Simulation summary

Q: What does DFT (r2SCAN) give for an In atom (neighbours O at 2.12, 2.13, 2.14, 2.14 and 2.15 Å; H at 2.07 Å; nearest metal Zn at 2.92 Å; 2.07 Å from the defect) at an O vacancy holding one H (charge 0; as H on metal; the missing O was bonded to 3 In; nearest metals Ga at 2.0 Å, In at 2.3 Å, In at 2.3 Å, In at 2.6 Å and In at 3.7 Å) in amorphous indium gallium zinc oxide with an atomic ratio of In:Ga:Zn = 4:1:1 (remark: not checked against measurements; a learned potential made the glass; the structure isn't a minimum in HSE06; it may ionize in a larger cell; this method's Ga and In couplings were 30 to 70% too small in two measured radicals; the isotropic part lacks core polarization; this form is never the stable one in HSE06)?
A: The ¹¹⁵In isotropic hyperfine coupling constant is 122 MHz, the principal hyperfine parameter Aii of ¹¹⁵In (smallest in magnitude) is 107 MHz, the ¹¹⁵In A-tensor principal value (middle by absolute value) is 109 MHz and the ¹¹⁵In hyperfine interaction along the principal axis of strongest coupling is 150 MHz.